Relaxed structures from a DFT study of N on O's site in amorphous In-Ga oxide (In:Ga = 1:5)

They can include metastable forms and reference structures, such as a clean host or a free molecule. Learned potentials proposed many of the starting structures, and made any amorphous part.

A periodic cell (Ga60In12O108), relaxed in r2SCAN:
180
Lattice="13.0556 0 0 0 13.0556 0 0 0 13.0556" pbc="T T T"
O 9.167 11.863 0.146
O 12.061 12.885 0.051
O 7.775 1.118 0.226
O 11.494 9.78 0.322
O 9.646 6.399 0.36
O 11.761 4.897 0.488
Ga 11.449 6.757 0.487
In 1.976 7.667 0.669
Ga 0.487 4.376 0.771
Ga 4.697 9.149 0.877
O 4.561 0.649 1.049
O 0.2 2.484 0.97
O 5.879 3.415 0.964
O 2.064 5.52 1.044
Ga 4.238 2.468 1.112
Ga 5.621 5.218 1.189
O 9.288 3.719 1.262
O 7.209 6.101 1.312
O 8.647 9.24 1.253
O 3.875 10.82 1.285
O 6.506 12.039 1.469
O 10.094 0.741 1.628
Ga 8.826 5.408 1.767
Ga 1.758 10.901 1.777
O 3.67 8.029 1.925
Ga 12.307 9.437 2.038
Ga 11.62 12.58 1.957
O 11.57 7.633 2.102
O 1.177 9.078 2.137
O 12.938 11.224 2.099
Ga 4.774 12.202 2.168
In 8.473 12.311 2.211
O 3.167 3.241 2.333
O 6.149 8.546 2.615
Ga 2.757 5.076 2.74
O 4.633 5.619 2.684
In 9.394 2.343 2.838
Ga 0.016 2.433 2.841
O 0.476 4.305 2.777
Ga 7.843 9.183 2.916
O 10.37 11.445 2.868
O 12.618 0.573 3.13
O 2.367 12.04 3.137
Ga 4.836 7.401 3.204
O 9.433 5.935 3.443
O 11.349 2.85 3.572
O 7.772 10.876 3.64
O 8.261 0.809 3.703
O 1.484 6.63 3.746
Ga 10.646 7.399 3.674
O 7.761 3.749 3.766
Ga 1.118 0.099 3.937
O 9.407 8.763 3.883
O 1.525 1.895 3.973
O 12.086 9.3 3.984
O 4.835 11.835 3.961
O 4.883 2.142 4.273
Ga 3.165 2.719 4.29
Ga 0.23 5.405 4.257
Ga 10.481 10.279 4.278
In 1.121 8.563 4.404
O 2.828 4.545 4.56
Ga 6.331 11.043 4.749
Ga 6.213 3.241 4.761
Ga 8.774 4.877 4.835
O 11.792 6.441 4.8
O 4.166 7.253 4.928
Ga 3.232 11.506 4.947
O 2.842 9.669 5.013
Ga 11.637 2.966 5.374
O 6.015 9.408 5.379
Ga 7.948 0.68 5.48
O 5.545 4.804 5.534
O 1.64 12.432 5.556
O 9.943 3.679 5.669
O 0.02 4.138 5.663
Ga 3.803 5.592 5.78
Ga 4.367 8.871 5.835
O 10.387 11.091 5.949
O 6.895 12.318 5.968
O 7.3 2.344 6.113
O 8.098 5.637 6.334
O 12.121 1.459 6.364
O 0.404 8.157 6.41
O 10.243 8.284 6.355
O 9.512 0.946 6.455
O 2.647 2.639 6.527
Ga 11.835 7.306 6.486
O 4.149 11.627 6.608
Ga 10.829 12.759 6.805
Ga 1.35 3.866 6.962
O 2.246 5.456 7.03
Ga 6.335 5.478 7.124
Ga 9.344 2.775 7.165
Ga 1.158 12.297 7.314
O 5.029 1.262 7.36
Ga 10.275 9.862 7.407
Ga 5.667 12.583 7.38
O 4.583 6.315 7.473
O 12.421 12.167 7.62
In 9.06 6.972 7.745
O 4.421 9.023 7.683
O 11.16 6.306 7.843
Ga 3.344 1.684 7.91
Ga 6.667 2.151 7.931
O 1.868 10.71 7.876
Ga 12.26 2.038 8.133
O 5.883 3.887 8.079
O 10.835 3.205 8.193
O 6.962 6.891 8.246
In 0.788 9.016 8.317
Ga 3.682 10.646 8.302
O 7.19 0.363 8.374
O 11.793 9.513 8.421
O 9.977 11.932 8.418
O 1.92 0.543 8.451
O 0.593 3.198 8.582
Ga 3.036 6.182 8.551
O 8.309 2.782 8.675
Ga 5.599 8.017 8.712
O 9.155 8.996 8.651
O 5.071 11.748 8.935
O 2.254 7.742 9.015
O 11.512 0.938 9.391
O 9.254 5.63 9.418
Ga 11.674 12.091 9.441
Ga 8.548 12.753 9.405
O 3.925 2.33 9.593
Ga 4.904 3.938 9.612
Ga 11.178 5.738 9.629
O 0.102 5.691 9.813
O 3.394 4.931 9.87
O 6.439 9.263 9.859
In 10.016 2.503 10.096
Ga 8.263 9.548 10.127
O 3.396 10.134 10.147
O 4.595 7.38 10.177
Ga 11.449 9.032 10.213
Ga 1.34 0.47 10.271
Ga 5.966 11.028 10.339
O 7.81 11.343 10.305
Ga 0.189 3.868 10.42
O 0.286 12.051 10.357
Ga 7.924 5.146 10.536
O 0.309 8.911 10.493
Ga 3.028 8.372 10.681
O 9.128 0.74 10.815
O 6.324 4.136 10.773
O 11.334 4.105 10.753
O 11.278 7.284 10.767
O 11.087 10.783 10.773
O 0.454 1.909 11.053
Ga 0.298 7.075 11.07
O 2.872 0.122 11.233
Ga 4.004 1.545 11.283
O 7.303 6.665 11.344
O 5.775 1.251 11.605
O 8.798 3.836 11.625
O 2.15 6.939 11.594
Ga 5.554 7.106 11.696
O 9.077 9.049 11.675
O 0.998 4.327 12.01
In 2.957 4.955 11.998
In 3.318 11.187 12.01
O 5.391 11.595 11.968
In 12.72 11.083 12.181
In 7.021 2.821 12.334
O 10.769 2.099 12.368
O 3.592 2.923 12.449
O 3.317 9.003 12.516
Ga 12.555 1.528 12.61
Ga 9.526 0.592 12.741
Ga 10.389 3.917 12.729
O 4.714 5.847 12.745
O 6.011 8.51 12.815
O 13.049 7.325 12.911
In 8.009 7.721 13.03
Ga 9.707 10.159 13.038
O 1.534 11.184 13.017
Ga 6.19 13.052 12.977

A periodic cell (Ga60In12O108), relaxed in r2SCAN:
180
Lattice="13.0556 0 0 0 13.0556 0 0 0 13.0556" pbc="T T T"
In 7.921 7.694 0.108
Ga 9.666 10.099 0.099
O 9.221 11.822 0.218
Ga 11.364 6.837 0.263
O 11.43 9.553 0.259
O 11.727 4.957 0.375
O 9.555 6.357 0.463
Ga 0.438 4.422 0.686
In 1.969 7.66 0.713
Ga 4.62 9.21 0.831
O 0.178 2.536 0.901
O 4.584 0.632 0.998
O 5.837 3.381 0.962
O 2.061 5.479 0.979
Ga 4.191 2.426 1.09
Ga 5.551 5.182 1.189
O 3.849 10.875 1.29
O 9.188 3.712 1.356
O 7.13 6.054 1.37
O 8.613 9.204 1.361
O 6.551 12.047 1.38
O 10.031 0.766 1.649
Ga 1.647 10.999 1.793
O 12.751 11.203 1.767
Ga 8.743 5.399 1.887
O 3.677 8.054 1.903
O 11.549 7.554 2.028
Ga 12.285 9.349 1.979
Ga 11.546 12.637 1.994
O 1.156 9.15 2.098
Ga 4.856 12.202 2.116
In 8.459 12.281 2.237
O 3.119 3.145 2.334
O 0.495 4.362 2.74
Ga 2.708 4.954 2.689
O 4.548 5.601 2.658
O 6.199 8.433 2.651
Ga 0.059 2.436 2.799
In 9.39 2.328 2.91
O 12.66 0.605 3.012
O 10.348 11.498 2.951
Ga 7.824 9.15 3.052
Ga 4.813 7.378 3.192
O 2.087 11.935 3.322
O 11.348 2.948 3.533
O 9.405 5.906 3.531
Ga 10.617 7.374 3.595
O 8.198 0.793 3.685
O 1.447 6.769 3.701
O 7.708 10.877 3.65
O 7.832 3.707 3.894
O 12.109 9.319 3.914
O 4.855 11.872 3.911
O 1.44 1.927 4.033
O 9.442 8.763 3.959
Ga 0.227 5.541 4.19
Ga 0.945 0.101 4.265
O 4.858 2.168 4.315
Ga 10.54 10.291 4.322
Ga 3.111 2.682 4.402
In 1.117 8.685 4.422
O 2.819 4.564 4.536
Ga 6.237 3.18 4.835
O 11.729 6.502 4.816
Ga 6.293 11.046 4.806
O 4.162 7.278 4.927
Ga 3.285 11.601 4.938
Ga 8.841 4.828 4.971
O 2.843 9.741 5.055
Ga 11.726 3.169 5.302
O 6.047 9.363 5.352
Ga 8.054 0.579 5.476
O 12.918 12.179 5.526
O 0.064 4.351 5.645
O 5.585 4.798 5.557
Ga 3.849 5.604 5.735
O 2.275 12.952 5.723
Ga 4.371 8.921 5.83
O 10.066 3.731 5.92
O 10.368 11.161 5.937
O 6.97 12.271 6.019
O 12.314 1.672 6.149
O 7.365 2.227 6.123
O 9.726 0.824 6.268
Ga 11.322 12.831 6.277
O 8.134 5.712 6.37
O 0.356 8.196 6.424
O 2.711 2.746 6.504
Ga 11.791 7.355 6.5
O 10.222 8.422 6.566
O 4.372 11.459 6.553
Ga 1.4 3.979 6.899
O 2.337 5.541 7.004
Ga 6.394 5.498 7.14
Ga 1.086 12.339 7.052
Ga 9.57 2.473 7.212
O 5.066 1.24 7.394
Ga 5.722 12.566 7.402
O 4.68 6.365 7.506
Ga 10.338 10.063 7.499
O 4.38 9.017 7.691
Ga 3.333 1.653 7.835
In 9.098 7.007 7.82
O 1.831 10.824 7.81
Ga 6.75 2.134 7.926
O 11.182 6.388 7.94
Ga 12.628 1.779 7.979
O 12.391 12.926 7.976
O 5.971 3.877 8.072
O 12.046 10.203 8.192
O 7.032 6.936 8.293
In 0.754 9.078 8.304
Ga 3.658 10.681 8.25
O 7.268 0.347 8.434
O 1.809 0.644 8.387
O 10.948 2.279 8.445
O 0.588 3.267 8.469
Ga 3.092 6.269 8.536
O 9.969 11.735 8.544
O 8.421 2.779 8.62
Ga 5.614 8.031 8.663
O 2.233 7.791 9.03
O 5.027 11.798 8.958
O 9.63 8.917 9.106
O 9.244 5.61 9.443
Ga 11.723 11.629 9.373
Ga 8.645 12.689 9.436
O 3.881 2.371 9.531
Ga 4.911 3.94 9.552
Ga 11.155 5.77 9.738
O 6.526 9.339 9.71
O 3.449 4.998 9.84
O 0.071 5.725 9.81
O 3.285 10.188 10.108
Ga 1.273 0.405 10.193
In 9.896 2.596 10.22
O 4.635 7.474 10.179
O 12.979 8.668 10.246
Ga 8.294 9.58 10.218
Ga 0.142 3.86 10.301
Ga 5.975 11.059 10.309
O 7.815 11.374 10.435
O 0.156 12.048 10.442
Ga 11.079 8.828 10.535
O 11.328 4.083 10.581
Ga 7.891 5.207 10.567
O 9.526 0.608 10.739
O 6.319 4.148 10.749
Ga 3.06 8.416 10.667
O 0.195 1.836 10.826
O 11.072 10.649 10.912
Ga 0.371 7.04 11.069
O 2.804 0.164 11.172
Ga 3.963 1.569 11.208
O 11.107 7.07 11.187
O 7.287 6.706 11.392
O 5.731 1.259 11.538
O 2.199 6.959 11.573
O 8.756 3.898 11.677
Ga 5.528 7.107 11.712
O 9.049 8.997 11.776
O 0.986 4.247 11.909
In 2.937 4.936 11.949
O 5.351 11.585 11.935
In 3.264 11.247 11.984
In 6.959 2.827 12.325
O 10.709 2.23 12.396
O 3.569 2.912 12.42
In 12.598 11.159 12.356
Ga 12.487 1.621 12.538
O 3.255 9.07 12.498
Ga 9.656 0.527 12.732
O 4.696 5.822 12.721
O 5.961 8.536 12.82
Ga 10.264 3.974 12.892
O 0.059 7.304 12.907
Ga 6.213 13.044 12.881
O 7.829 1.072 13.035
O 1.504 11.327 13.017
O 11.825 13.014 13.017

A periodic cell (Ga60In12NO107, charge +1), relaxed in r2SCAN:
180
Lattice="13.0556 0 0 0 13.0556 0 0 0 13.0556" pbc="T T T"
Ga 9.659 10.178 0.034
O 11.897 12.945 0.002
O 9.089 11.869 0.109
O 7.789 1.134 0.191
Ga 11.402 6.796 0.225
O 11.435 9.691 0.242
O 11.788 4.934 0.35
O 9.587 6.281 0.395
Ga 0.486 4.372 0.697
In 1.987 7.695 0.665
O 0.187 2.48 0.91
Ga 4.739 9.176 0.919
O 5.878 3.456 1.022
O 2.056 5.512 0.984
O 4.567 0.674 1.051
Ga 4.243 2.486 1.134
Ga 5.595 5.261 1.214
O 8.583 9.231 1.232
O 3.872 10.86 1.266
O 9.198 3.714 1.363
O 7.17 6.154 1.417
O 6.487 12.04 1.447
O 10.048 0.727 1.664
Ga 1.687 10.917 1.769
Ga 8.768 5.414 1.883
O 11.51 7.577 1.941
O 3.631 8.072 1.919
O 12.839 11.195 1.937
Ga 12.253 9.37 1.965
Ga 11.548 12.565 1.969
O 1.137 9.097 2.144
Ga 4.776 12.228 2.164
In 8.426 12.291 2.21
O 3.141 3.257 2.326
O 6.05 8.609 2.584
O 0.468 4.297 2.711
Ga 2.728 5.092 2.714
O 4.582 5.657 2.692
O 10.298 11.316 2.699
Ga 13.047 2.427 2.789
In 9.352 2.308 2.894
Ga 7.776 9.154 2.902
O 12.587 0.577 3.074
Ga 4.766 7.44 3.214
O 2.233 11.998 3.19
O 11.316 2.914 3.547
O 9.477 5.885 3.511
Ga 10.681 7.394 3.58
O 7.717 10.847 3.623
O 8.174 0.782 3.686
O 1.504 6.654 3.657
O 9.318 8.647 3.835
O 7.822 3.728 3.86
O 11.973 9.179 3.888
Ga 1.028 0.118 4.001
O 1.491 1.907 3.95
O 4.781 11.85 3.957
Ga 0.263 5.426 4.163
Ga 10.339 10.22 4.186
O 4.876 2.182 4.252
Ga 3.147 2.727 4.255
In 1.062 8.572 4.374
O 2.806 4.557 4.559
O 11.811 6.399 4.725
Ga 6.29 11.052 4.747
Ga 6.216 3.242 4.801
Ga 8.845 4.848 4.923
O 4.124 7.282 4.94
Ga 3.177 11.524 4.957
O 2.767 9.684 5.056
Ga 11.694 3.108 5.317
O 5.95 9.414 5.358
Ga 7.935 0.659 5.478
O 0.08 4.261 5.648
O 5.55 4.826 5.561
O 1.618 12.497 5.609
O 11.477 11.751 5.736
Ga 3.833 5.609 5.754
O 10.093 3.824 5.926
Ga 4.308 8.9 5.856
N 10.151 10.989 5.861
O 6.86 12.319 5.976
O 7.291 2.335 6.112
O 12.23 1.614 6.211
O 9.53 1.026 6.321
O 8.105 5.633 6.366
O 0.359 8.075 6.4
O 10.289 8.09 6.45
O 2.661 2.622 6.527
Ga 11.874 7.074 6.47
O 4.103 11.688 6.624
Ga 10.989 0.03 6.836
Ga 1.44 3.933 6.886
O 2.363 5.496 7.041
Ga 6.367 5.518 7.144
Ga 9.47 2.666 7.229
Ga 10.48 9.759 7.256
O 5.084 1.315 7.401
Ga 1.235 12.369 7.378
Ga 5.668 12.626 7.381
O 4.673 6.434 7.505
O 4.413 9.086 7.698
In 9.131 6.866 7.788
Ga 3.407 1.74 7.942
Ga 6.726 2.211 7.931
O 11.241 6.176 7.929
O 1.828 10.742 7.919
Ga 12.616 1.877 8.019
O 12.659 13.023 8.045
O 5.912 3.934 8.103
O 12.041 10.21 8.122
O 7.056 6.95 8.261
In 0.724 9.007 8.266
Ga 3.666 10.702 8.319
O 7.278 0.436 8.382
O 10.885 2.244 8.428
O 2.111 0.523 8.546
O 0.652 3.255 8.513
O 10.231 12.331 8.487
Ga 3.11 6.274 8.566
O 8.37 2.926 8.661
Ga 5.637 8.048 8.652
O 5.107 11.778 8.927
O 2.253 7.809 9.032
O 9.691 8.92 8.959
Ga 11.785 11.623 9.333
Ga 8.673 12.843 9.386
O 9.282 5.588 9.471
O 3.935 2.394 9.63
Ga 4.932 3.976 9.634
O 6.554 9.321 9.743
O 0.119 5.706 9.85
Ga 11.205 5.731 9.76
O 3.451 5.011 9.873
Ga 8.35 9.568 10.079
In 9.881 2.639 10.232
O 4.655 7.468 10.16
O 12.94 8.665 10.198
O 3.359 10.211 10.159
O 7.933 11.37 10.198
Ga 1.352 0.386 10.294
Ga 6.075 11.086 10.29
Ga 0.201 3.849 10.351
O 0.237 12.003 10.414
Ga 11.044 8.825 10.53
O 11.38 4.042 10.584
Ga 7.909 5.189 10.571
Ga 3.104 8.434 10.672
O 9.299 0.751 10.83
O 0.215 1.794 10.849
O 6.346 4.15 10.801
O 11.071 10.678 10.813
Ga 0.392 7.073 11.051
O 11.118 7.054 11.172
O 2.841 0.167 11.342
Ga 4.005 1.573 11.301
O 7.298 6.714 11.337
O 5.779 1.275 11.605
O 2.212 6.98 11.562
O 8.782 3.905 11.702
Ga 5.549 7.161 11.71
O 9.157 9.024 11.654
O 1.058 4.192 11.941
O 5.458 11.61 11.918
In 2.974 4.97 11.989
In 3.363 11.209 12.057
In 12.64 11.135 12.268
O 10.72 2.208 12.436
In 6.985 2.853 12.392
O 3.641 2.962 12.464
O 3.373 9.023 12.509
Ga 12.483 1.571 12.556
O 4.729 5.878 12.744
Ga 9.566 0.59 12.769
O 6.044 8.545 12.822
Ga 10.289 3.976 12.916
O 0.062 7.385 12.87
Ga 6.217 0.005 12.955
In 8.021 7.673 13.049
O 1.517 11.152 12.991

A periodic cell (Ga60In12NO107, charge +1), relaxed in HSE06:
180
Lattice="13.0556 0 0 0 13.0556 0 0 0 13.0556" pbc="T T T"
Ga 9.659 10.173 0.04
O 11.922 12.947 0.021
O 9.109 11.87 0.125
O 7.781 1.139 0.158
Ga 11.4 6.796 0.219
O 11.78 4.935 0.335
O 11.437 9.709 0.253
O 9.584 6.304 0.404
Ga 0.479 4.38 0.697
In 1.984 7.699 0.656
O 0.179 2.493 0.912
Ga 4.726 9.173 0.906
O 5.866 3.455 0.997
O 2.042 5.523 0.988
O 4.562 0.676 1.056
Ga 4.236 2.485 1.12
Ga 5.593 5.258 1.201
O 8.577 9.227 1.232
O 3.892 10.861 1.248
O 9.223 3.721 1.383
O 7.172 6.134 1.398
O 6.498 12.075 1.45
O 10.042 0.729 1.661
Ga 1.672 10.916 1.765
Ga 8.774 5.421 1.877
O 11.511 7.576 1.937
O 3.632 8.068 1.907
O 12.836 11.191 1.943
Ga 12.262 9.364 1.961
Ga 11.549 12.566 1.972
O 1.14 9.095 2.133
Ga 4.783 12.224 2.158
In 8.434 12.291 2.219
O 3.146 3.264 2.317
O 6.062 8.588 2.588
O 0.458 4.301 2.714
Ga 2.731 5.094 2.705
O 4.579 5.663 2.671
O 10.301 11.33 2.718
Ga 13.052 2.427 2.789
In 9.365 2.305 2.896
Ga 7.778 9.154 2.905
O 12.604 0.576 3.063
Ga 4.766 7.439 3.204
O 2.23 11.983 3.186
O 9.464 5.886 3.512
O 11.322 2.894 3.558
Ga 10.679 7.385 3.57
O 7.703 10.847 3.612
O 8.206 0.78 3.694
O 1.494 6.662 3.682
O 9.331 8.651 3.825
O 1.501 1.902 3.938
O 7.828 3.715 3.872
O 11.99 9.175 3.88
O 4.774 11.843 3.948
Ga 1.042 0.116 3.991
Ga 3.149 2.736 4.234
Ga 0.26 5.427 4.167
Ga 10.355 10.213 4.186
O 4.871 2.194 4.254
In 1.052 8.57 4.382
O 2.813 4.561 4.547
O 11.805 6.401 4.727
Ga 6.285 11.058 4.744
Ga 6.216 3.241 4.804
Ga 8.841 4.843 4.924
O 4.136 7.278 4.932
Ga 3.175 11.512 4.955
O 2.758 9.673 5.061
Ga 11.694 3.111 5.322
O 5.94 9.427 5.355
Ga 7.937 0.66 5.479
O 0.081 4.259 5.648
O 5.55 4.821 5.563
O 1.62 12.492 5.603
Ga 3.836 5.609 5.749
O 11.453 11.757 5.759
O 10.089 3.813 5.925
Ga 4.309 8.894 5.851
N 10.19 10.964 5.865
O 6.849 12.33 5.967
O 7.277 2.323 6.109
O 12.213 1.622 6.226
O 9.52 1.018 6.343
O 8.106 5.624 6.369
O 0.337 8.079 6.407
O 2.652 2.627 6.545
Ga 11.857 7.073 6.473
O 10.273 8.082 6.473
O 4.099 11.685 6.622
Ga 10.99 0.039 6.855
Ga 1.436 3.936 6.896
O 2.371 5.49 7.041
Ga 6.364 5.518 7.14
Ga 9.485 2.659 7.237
Ga 10.489 9.751 7.266
O 5.082 1.312 7.429
Ga 1.244 12.372 7.373
Ga 5.663 12.627 7.376
O 4.673 6.427 7.496
O 4.419 9.08 7.693
In 9.122 6.853 7.787
Ga 3.403 1.746 7.95
Ga 6.733 2.208 7.927
O 11.227 6.173 7.931
O 1.83 10.745 7.921
Ga 12.616 1.877 8.026
O 12.67 13.027 8.044
O 5.928 3.935 8.11
O 12.046 10.205 8.132
O 7.053 6.968 8.233
In 0.734 9.008 8.258
Ga 3.67 10.693 8.314
O 7.281 0.436 8.383
O 10.886 2.229 8.441
O 2.109 0.525 8.549
O 0.64 3.257 8.518
O 10.242 12.333 8.501
Ga 3.121 6.276 8.558
O 8.38 2.917 8.659
Ga 5.65 8.065 8.655
O 5.119 11.756 8.912
O 2.259 7.807 9.025
O 9.699 8.934 8.97
Ga 11.79 11.615 9.337
Ga 8.677 12.847 9.385
O 9.272 5.601 9.48
O 3.928 2.409 9.633
Ga 4.942 3.978 9.634
O 6.571 9.332 9.741
Ga 11.196 5.734 9.763
O 3.478 5.031 9.879
O 0.102 5.701 9.861
Ga 8.362 9.581 10.088
In 9.877 2.636 10.234
O 4.667 7.488 10.161
O 12.941 8.643 10.17
O 3.354 10.212 10.158
O 7.936 11.378 10.198
Ga 1.346 0.387 10.294
Ga 6.082 11.092 10.287
Ga 0.187 3.849 10.358
O 0.222 12.017 10.425
Ga 11.057 8.823 10.509
O 11.368 4.037 10.572
Ga 7.919 5.187 10.595
Ga 3.106 8.434 10.665
O 9.303 0.756 10.827
O 6.359 4.143 10.797
O 11.092 10.663 10.82
O 0.224 1.796 10.865
Ga 0.393 7.072 11.047
O 11.113 7.063 11.168
O 2.836 0.167 11.335
Ga 3.986 1.581 11.299
O 7.293 6.704 11.354
O 5.754 1.286 11.616
O 2.21 6.984 11.558
O 8.785 3.896 11.713
Ga 5.546 7.151 11.711
O 9.144 9.033 11.664
O 1.054 4.202 11.941
O 5.451 11.622 11.905
In 2.964 4.975 11.981
In 3.359 11.207 12.05
In 12.638 11.147 12.278
O 10.723 2.197 12.437
In 6.972 2.849 12.379
O 3.618 2.964 12.462
O 3.361 9.024 12.503
Ga 12.487 1.57 12.564
O 4.722 5.865 12.731
Ga 9.552 0.591 12.769
O 6.033 8.529 12.828
Ga 10.292 3.955 12.925
O 0.061 7.384 12.862
Ga 6.203 0.014 12.954
O 1.517 11.15 12.989
In 8.014 7.678 13.052

A periodic cell (Ga60In12O108), relaxed in HSE06:
180
Lattice="13.0556 0 0 0 13.0556 0 0 0 13.0556" pbc="T T T"
Ga 9.668 10.081 0.126
In 7.89 7.71 0.161
O 9.243 11.813 0.243
Ga 11.365 6.857 0.282
O 11.434 9.549 0.276
O 11.715 4.969 0.358
O 9.562 6.42 0.508
Ga 0.425 4.435 0.685
In 1.974 7.65 0.727
Ga 4.543 9.241 0.749
O 0.163 2.553 0.897
O 5.81 3.356 0.93
O 4.57 0.625 0.988
O 2.054 5.486 0.987
Ga 4.169 2.412 1.066
Ga 5.539 5.155 1.155
O 7.148 5.953 1.251
O 3.833 10.89 1.277
O 9.229 3.718 1.382
O 8.618 9.209 1.397
O 6.549 12.071 1.381
O 10.019 0.763 1.644
O 12.757 11.207 1.741
Ga 1.656 11.006 1.769
Ga 8.751 5.403 1.879
O 3.739 8.066 1.894
Ga 12.318 9.349 1.978
Ga 11.545 12.639 1.987
O 11.579 7.559 2.055
O 1.181 9.156 2.056
Ga 4.851 12.203 2.105
In 8.463 12.26 2.245
O 3.11 3.123 2.321
O 4.547 5.586 2.622
O 0.479 4.371 2.738
Ga 2.729 4.924 2.668
Ga 0.056 2.441 2.795
O 6.416 8.151 2.758
In 9.396 2.316 2.911
O 12.674 0.606 2.986
O 10.362 11.517 2.974
Ga 7.88 9.118 3.114
Ga 4.865 7.348 3.182
O 2.081 11.925 3.312
O 11.347 2.926 3.54
O 9.387 5.905 3.536
Ga 10.618 7.348 3.593
O 7.688 10.859 3.637
O 8.225 0.778 3.69
O 1.429 6.801 3.728
O 7.834 3.69 3.904
O 12.187 9.377 3.911
O 4.843 11.869 3.897
O 1.432 1.927 4.03
O 9.521 8.781 3.983
Ga 0.946 0.096 4.246
Ga 0.235 5.549 4.19
O 4.843 2.178 4.321
Ga 10.61 10.309 4.331
Ga 3.098 2.679 4.408
O 2.821 4.565 4.516
In 1.112 8.691 4.457
Ga 6.23 3.177 4.834
O 11.73 6.509 4.826
Ga 6.284 11.06 4.797
O 4.163 7.268 4.906
Ga 3.281 11.594 4.931
Ga 8.828 4.82 4.976
O 2.833 9.737 5.07
Ga 11.723 3.176 5.301
O 6.016 9.38 5.318
Ga 8.054 0.581 5.478
O 12.916 12.209 5.523
O 0.063 4.352 5.638
O 5.582 4.791 5.557
Ga 3.849 5.603 5.722
O 2.27 12.943 5.706
Ga 4.366 8.902 5.816
O 10.061 3.721 5.919
O 10.404 11.152 5.954
O 6.959 12.279 6.009
O 7.347 2.216 6.116
O 12.292 1.686 6.163
O 9.721 0.815 6.281
Ga 11.325 12.836 6.289
O 8.134 5.703 6.379
O 0.329 8.199 6.448
O 2.698 2.745 6.503
Ga 11.771 7.349 6.516
O 10.207 8.417 6.609
O 4.365 11.475 6.551
Ga 1.39 3.977 6.899
O 2.342 5.526 6.997
Ga 1.089 12.349 7.042
Ga 6.389 5.504 7.133
Ga 9.59 2.463 7.217
O 5.064 1.242 7.419
Ga 5.718 12.572 7.4
O 4.675 6.359 7.487
Ga 10.342 10.062 7.518
O 4.394 9.019 7.677
Ga 3.332 1.669 7.838
In 9.085 7 7.834
O 1.827 10.829 7.799
Ga 6.758 2.136 7.919
O 11.158 6.373 7.946
Ga 12.621 1.782 7.981
O 12.399 12.927 7.975
O 5.99 3.884 8.079
O 12.041 10.187 8.229
Ga 3.659 10.678 8.23
O 7.021 6.965 8.258
In 0.764 9.084 8.302
O 7.27 0.346 8.429
O 1.808 0.654 8.381
O 10.946 2.261 8.464
O 0.578 3.269 8.47
Ga 3.101 6.266 8.516
O 8.431 2.766 8.612
O 9.975 11.735 8.562
Ga 5.625 8.058 8.673
O 5.035 11.776 8.947
O 2.243 7.786 9.007
O 9.635 8.926 9.136
Ga 11.725 11.629 9.384
Ga 8.644 12.693 9.436
O 3.881 2.399 9.526
O 9.226 5.633 9.473
Ga 4.93 3.954 9.553
O 6.541 9.352 9.718
O 3.478 5.021 9.839
O 0.052 5.723 9.824
Ga 11.14 5.778 9.751
O 3.257 10.185 10.086
Ga 1.255 0.42 10.181
In 9.885 2.596 10.223
O 4.644 7.505 10.187
O 13.006 8.656 10.234
Ga 8.303 9.586 10.249
Ga 0.123 3.864 10.306
Ga 5.985 11.067 10.307
O 7.817 11.382 10.436
Ga 11.117 8.835 10.5
O 0.139 12.073 10.453
O 11.31 4.081 10.57
Ga 7.898 5.223 10.62
Ga 3.045 8.41 10.645
O 9.512 0.617 10.741
O 0.197 1.849 10.836
O 6.333 4.147 10.756
O 11.094 10.635 10.926
O 2.795 0.181 11.14
Ga 0.362 7.035 11.08
Ga 3.949 1.586 11.194
O 11.117 7.094 11.181
O 7.28 6.726 11.416
O 5.707 1.265 11.541
O 2.194 6.96 11.569
O 8.757 3.894 11.699
Ga 5.524 7.108 11.721
O 8.998 9.009 11.822
O 0.979 4.26 11.908
In 2.923 4.942 11.93
In 3.231 11.269 11.923
O 5.323 11.586 11.921
In 6.951 2.816 12.314
O 10.707 2.221 12.391
O 3.539 2.915 12.409
In 12.591 11.169 12.375
Ga 12.484 1.622 12.541
O 3.199 9.087 12.472
Ga 9.641 0.519 12.735
O 4.678 5.812 12.699
O 5.93 8.531 12.85
Ga 10.273 3.95 12.904
O 0.064 7.292 12.915
Ga 6.19 13.047 12.878
O 7.815 1.065 13.004
O 1.505 11.352 12.995
O 11.826 13.019 13.022
